transition-state theory on optB88-vdW//r²SCAN+rVV10 gives H2 adsorbed on amorphous SiO2 with 4.1 OH per nm² after the reaction O-H* + CoCp2 → O-Co(C5H5)* + CpH (1.45 nm² surface unit cell) (remark: not checked against measurements; one patch of a glass that a learned potential made; the precursor's own reaction is doubtful; the slab has a lower form) an Arrhenius activation energy E_a,des for desorption of the intact molecule, T = 250 °C of 0.71 eV, a decadic logarithm of the molecular desorption rate constant in s⁻¹ at 150 °C of 7.3, a decadic logarithm of the molecular desorption rate constant in s⁻¹ at 250 °C of 8.9, a decadic logarithm of the molecular desorption rate constant in s⁻¹ at 350 °C of 10.0 and a decadic logarithm of the molecular desorption rate constant in s⁻¹ at 450 °C of 10.8. transition-state theory on r²SCAN+rVV10 gives SiCl4 adsorbed on amorphous HfO2 with 6.7 OH/nm² (1.19 nm² surface unit cell) (remark: not checked against measurements; one patch of a glass that a learned potential made) an Arrhenius activation energy E_a,des for desorption of the intact molecule, T = 250 °C of 1.36 eV, a log10 of the desorption prefactor of the molecularly adsorbed species in s⁻¹ at 250 °C of 18.2, a decadic logarithm of the molecular desorption rate constant in s⁻¹ at 150 °C of 1.9, a decadic logarithm of the molecular desorption rate constant in s⁻¹ at 250 °C of 5.1, a decadic logarithm of the molecular desorption rate constant in s⁻¹ at 350 °C of 7.2 and a decadic logarithm of the molecular desorption rate constant in s⁻¹ at 450 °C of 8.7. transition-state theory on optB88-vdW//r²SCAN+rVV10 predicts that bis(acetylacetonato)dioxomolybdenum adsorbed on a full inhibitor layer of aniline (bound by aniline → C6H6N* + ½ H2; 2.7 per nm²), less one molecule per cell, on clean W(110) (1.48 nm² surface unit cell) (remark: not checked against measurements; with estimated vibrations) has an Arrhenius activation energy E_a,des for desorption of the intact molecule, T = 250 °C of 4.69 eV, a decadic logarithm of the molecular desorption rate constant in s⁻¹ at 150 °C of -33.0, a decadic logarithm of the molecular desorption rate constant in s⁻¹ at 250 °C of -22.3 and a decadic logarithm of the molecular desorption rate constant in s⁻¹ at 350 °C of -15.0. transition-state theory on optB88-vdW//r²SCAN+rVV10 predicts that MoCl5 adsorbed on a full inhibitor layer of diethyl disulfide (bound by Et2S2 → 2 C2H5S*; 2.8 per nm²), less one molecule per cell, on TiN (100), bare (1.78 nm² surface unit cell) (remark: not checked against measurements; the adsorbed precursor is ionized, so this holds only at about one per cell; with estimated vibrations) has an Arrhenius activation energy E_a,des for desorption of the intact molecule, T = 400 °C of 1.63 eV, a decadic logarithm of the molecular desorption rate constant in s⁻¹ at 250 °C of 1.2, a decadic logarithm of the molecular desorption rate constant in s⁻¹ at 400 °C of 4.7 and a decadic logarithm of the molecular desorption rate constant in s⁻¹ at 550 °C of 6.9. transition-state theory on r²SCAN+rVV10 gives HfCl4 adsorbed on a full inhibitor layer of octylphosphonic acid (bound by OctPO3H2 → PC8H18O3* + ½ H2; 5.7 per nm²), less one molecule per cell, on bare Ru(0001) (1.57 nm² cell) (remark: not checked against measurements; the adsorbed precursor has a lower state, perhaps behind a barrier; the reference layer relaxed to a lower form; with estimated vibrations) an Arrhenius activation energy E_a,des for desorption of the intact molecule, T = 250 °C of 0.51 eV, a log10 of the desorption prefactor of the molecularly adsorbed species in s⁻¹ at 250 °C of 16.5, a decadic logarithm of the molecular desorption rate constant in s⁻¹ at 150 °C of 10.3, a decadic logarithm of the molecular desorption rate constant in s⁻¹ at 250 °C of 11.5 and a decadic logarithm of the molecular desorption rate constant in s⁻¹ at 350 °C of 12.3. transition-state theory on optB88-vdW//r²SCAN+rVV10 gives tricarbonyl(trimethylenemethane)ruthenium adsorbed on a full inhibitor layer of (dimethylamino)trimethylsilane (bound by SiMe3(NMe2) → SiC5H14N* + ½ H2; 1.9 per nm²) on clean Cu(110) (1.08 nm² surface unit cell) (remark: not checked against measurements; with estimated vibrations) an Arrhenius activation energy E_a,des for desorption of the intact molecule, T = 250 °C of 0.70 eV, a decadic logarithm of the molecular desorption rate constant in s⁻¹ at 150 °C of 9.2, a decadic logarithm of the molecular desorption rate constant in s⁻¹ at 250 °C of 10.8 and a decadic logarithm of the molecular desorption rate constant in s⁻¹ at 350 °C of 11.9.